r2SCAN on HSE06 geometries predicts that a substitutional Fe impurity at the Si site in beta-trisilicon tetranitride (charge +1, spin 5/2, about Cs symmetry, nucleus: N with 2 Si at 1.76 Å and 1 Fe at 2.00 Å, 2.0 Å from the atom with the most spin) (remark: a state with opposed spins is lower; not HSE06's ground state) has an e²Qq/h (¹⁴N) of 2.83 MHz and a N↑ − N↓ in the atom's Voronoi cell of 0.745 electrons.